MgSn2TeO6 (Fm-3m) by SevenNet-l3i5 (machine-learned potential) -> wavenumber of the lowest-lying optical phonon at the Brillouin zone centre (negative if imaginary) -182.4 cm^-1
Ni-Ag-Cu compound NiAgCu2 (R3m) by EAM (force field) -> wavenumber of the lowest-lying optical phonon at the Brillouin zone centre (negative if imaginary) 53.61 cm^-1
GeS, freestanding sheet, strained +0.5% along both in-plane axes by PET-OMat-S (machine-learned potential) -> wavenumber of the lowest-lying optical phonon at the Brillouin zone centre (negative if imaginary) 88.66 cm^-1
Ge3C (Pmn21) by PBE -> wavenumber of the lowest-lying optical phonon at the Brillouin zone centre (negative if imaginary) 64.26 cm^-1